formula, space group, system, functional, result, expt.
TiSi17N24, Pm, -, r²SCAN, enthalpy of formation -1.28 eV per atom, -
BiAl2S4(210) surface, P4/nnc, -, r²SCAN, surface energy γ 0.36 J m⁻², -
La3Mg2Si3, P63/mcm, face: (0 0 1), "a learned potential, on slabs that it relaxed and DFT didn't", "weighted surface energy ⟨γ⟩ from the Wulff construction (slabs optimised with an ML potential, not with DFT) 0.98 J m⁻²; surface area share of the dominant form in the equilibrium morphology (slabs relaxed by ML potential, not DFT) 29 %; equilibrium crystal shape (ECS) flatness (slabs relaxed by ML potential, not DFT) 1; elongation of the Wulff polyhedron based on surface slabs relaxed by a machine-learned force field instead of DFT 1.05; Wulff shape sphericity (MLIP-relaxed slabs, no DFT relaxation) 0.93; Wulff area fraction of {001} from slabs relaxed with a machine-learned potential and not with DFT 17 %", -
CmHf6N9, R-3, -, r²SCAN, highest magnetic moment on any atom 6.53 Bohr magnetons; magnetic polarization J 0.00 T; min(E_non-FM) − E_FM -1 meV per magnetic atom, -
Al2IrO6, P42/mnm, -, r²SCAN, net spin moment 0.00 Bohr magnetons per atom, -
LaSc7Au8Ge8(01-12) surface, P3m1, -, r²SCAN, surface energy γ 1.19 J m⁻², -
Mg3B14C6N8, P-3, -, r2SCANh, calculated energy gap 2.16 eV, -
ScIr2Al(331) surface, Fm-3m, -, r²SCAN, surface energy γ 2.43 J m⁻², -
Pd4Pt5Bi, I4/mmm, -, r2SCAN+rVV10, calculated density 16.97 g cm⁻³; energy above the convex hull of competing phases 11 meV/atom; E_coh per atom 5.20 eV per atom; N(E_F) 0.96 per eV per atom, -
Fe4GaAl3(112) surface, Pmmm, -, r²SCAN, surface energy γ 1.54 J m⁻², -
ErScNi(101) surface, Pm, no spin, r2SCAN+rVV10, surface energy γ 1.50 J m⁻², -
LiCa2ICl3F, P-1, -, HSE06, calculated energy gap 5.96 eV, -
Sn2PBr, R-3m, -, r2SCAN+rVV10, net spin moment 0.00 Bohr magnetons per atom, -
ZnB2O4 (zinc metaborate), R-3, -, r2SCAN+rVV10, calculated density 4.28 g cm⁻³; energy above the convex hull of competing phases 76 meV/atom; E_coh per atom 5.98 eV per atom, ZnB2O4 (phase not stated): density = 4.2 g/cm³ (single crystal)
Hf5W3O19, P-1, -, HSE06, calculated energy gap 3.64 eV, -
TaVNiPt5, P4/mmm, -, r²SCAN, calculated energy gap 0.00 eV, -
BaAg2SiTe4, I222, H interstitial defect, "r2SCAN+rVV10, against HSE06's band edges", "ΔE_form(H_i, q = +1) at the VBM 1.84 eV", -
V6Si7As5, Cmm2, -, r²SCAN, calculated density 5.73 g cm⁻³; energy above the convex hull of competing phases 36 meV/atom; E_coh per atom 4.60 eV per atom; N(E_F) 0.32 per eV per atom, -
V3GaC, Cmcm, -, r²SCAN, calculated density 6.49 g cm⁻³; energy above the convex hull of competing phases 15 meV/atom; E_coh per atom 5.38 eV per atom; N(E_F) 0.54 per eV per atom, -
Ti2TaP6SeO24, R3, -, r2SCANh, atomic volume 13.1 Å^3/atom, -
PtZn2Ga, P4/mmm, -, r2SCAN+rVV10, calculated density 11.60 g cm⁻³; energy above the convex hull of competing phases 135 meV/atom; E_coh per atom 3.46 eV per atom; N(E_F) 0.24 per eV per atom, -
SrSmCuS3, Pnma, -, r²SCAN, calculated density 4.88 g cm⁻³; energy above the convex hull of competing phases -36 meV/atom, -
Ti2O3 (titanium(III) oxide), Fddd, -, r2SCAN+U, calculated smallest direct gap 0.46 eV, -
Y2Hf3CN4, R-3m, -, r²SCAN, enthalpy of formation -1.83 eV per atom, -